{"formula": "bare W(110)", "case": "reaction Hf(NMe2)4 → Hf(NMe2)3* + NMe2* (Hf(NMe2)4 = tetrakis(dimethylamido)hafnium) at a full inhibitor layer of 3-hexyne (bound by hexyne → C6H9* + ½ H2; 3.4 per nm²), less one molecule per cell,, 1.48 nm² cell", "xc": "r2SCAN+rVV10", "length of the reacting Hf–N bond in the transition-state structure [Å]": 3.02, "length of the reacting N–W bond in the transition-state structure [Å]": 3.42}
{"formula": "bare Ru(0001) slab", "case": "reaction [C5H14NSi]* + Hf(OiPr)4 → OiPr* + [C5H14NSi]Hf(OiPr)3* (Hf(OiPr)4 = tetraisopropoxohafnium) at a full inhibitor layer of (dimethylamino)trimethylsilane (bound by SiMe3(NMe2) → SiC5H14N* + ½ H2; 1.9 per nm²), 1.57 nm² supercell", "xc": "r2SCAN+rVV10", "remark": "an unconfirmed saddle", "length of the reacting Hf–N bond in the transition-state structure [Å]": 2.34, "length of the reacting Hf–O bond in the transition-state structure [Å]": 3.15, "length of the reacting O–Ru bond in the transition-state structure [Å]": 2.22}